DFT results

HSE06 run on GaGeO3 (space group P-31m) finished: calculated largest gap near EF = 3.895 eV, calculated HOMO-LUMO energy gap ΔEHL = 3.895 eV
MN15 run on trigonal Th2NAsO (space group P3m1), neutral thorium monovacancy (V_Th) (next to 1 N and 3 O), periodic cell with 30 atoms finished: calculated largest gap near EF = 2.426 eV, calculated HOMO-LUMO energy gap ΔEHL = 2.426 eV
vdW-DF-cx run on trigonal Zn2Cd3MgSe6 (space group P3m1), neutral zinc on the cadmium site (Zn_Cd) (site 1 of 3), periodic cell with 48 atoms finished: calculated largest gap near EF = 0.729 eV, calculated HOMO-LUMO energy gap ΔEHL = 0.729 eV
BLYP run on K2PtCl6-type rubidium hexachlorozirconate, neutral hydrogen interstitial (H_i), periodic cell with 36 atoms finished: calculated largest gap near EF = 3.554 eV, calculated HOMO-LUMO energy gap ΔEHL = 0.000 eV